Computed values

Formula; Case; Functional; Remark; Initial-state oxygen 1s core-electron binding energy minus its mean value in the film without defects [eV]; Initial-state contribution to the O 1s binding energy shift, referenced to the same atom with no defect present [eV]
InGaZnO₄ in the amorphous state; "O atom (bonded to 1 In, 1 Ga and 1 Zn; 2.23 Å from the defect) at an O vacancy holding one H (charge -1; as H on metal; the missing O was bonded to 1 In, 1 Ga and 1 Zn; nearest metals Ga at 1.4 Å, In at 1.7 Å, Zn at 2.2 Å, Zn at 3.3 Å and In at 3.5 Å)"; r2SCAN; "not checked against measurements; a learned potential made the glass; metals trap two of the electrons, and in HSE06 such forms are almost never as stable as charge +1; without the cell's charged background, about 0.2 eV higher per unit of positive charge; with the core hole its sign may differ"; -0.65; -0.20